First-principles data

We ran DFT-r2SCAN on Al2ZnPt2Si (space group P-4m2, #115) and found that its density is 8.92 g/cm³, its energy above competing phases is 58 meV/atom, its cohesive energy is 4.85 eV/atom and its states at Fermi level is 0.36 per eV per atom. When C6H5O3N (space group P2_1, #4) is calculated with r²SCAN+rVV10, the density is 1.69 g/cm³, the energy above competing phases is 210 meV/atom and the cohesive energy is 5.19 eV/atom. We ran DFT-HSE06 on ZnSiN2 (space group P-4m2) and found that its net moment is 0.00 μB per atom. We ran r²SCAN+rVV10 on Bi2RuSbO14Se2 (space group P-31c, #163) and found that its density is 6.02 g/cm³, its energy above competing phases is 66 meV/atom and its cohesive energy is 4.06 eV/atom. When BaSnSb2 (space group I4/mcm) is calculated with r²SCAN+rVV10, the theoretical band gap is 0.00 eV. When Bi2Ti2LaO2 (space group P4/nmm, #129) is calculated with r²SCAN+rVV10, the energy of formation is -1.93 eV per atom. When Zr4Zn2N (space group Fd-3m) is calculated with DFT-r2SCAN, the shear modulus is 56 GPa and the Young's modulus is 147 GPa. When the (1 0 0) facet of rhodium orthovanadate (RhVO4) (space group I4_1md, #109) is calculated with r²SCAN+U, the ionization potential is 6.31 eV. When Ac2MgSiN4 (space group I-4) is calculated with r²SCAN+rVV10, the density is 7.76 g/cm³, the energy above competing phases is 236 meV/atom and the cohesive energy is 5.42 eV/atom. When Rb2CuZn2Ga2AlS8 (space group Cc) is calculated with DFT-r2SCAN, the density is 3.60 g/cm³, the energy above competing phases is 1 meV/atom and the cohesive energy is 3.69 eV/atom. We ran DFT-HSE06 on copper(I) orthovanadate (Cu3VO4) (space group C2/c, #15) and found that its energy of formation is -1.29 eV per atom. We ran DFT-r2SCAN on NaMo2O5 (space group P-1) and found that its energy of formation is -2.02 eV per atom.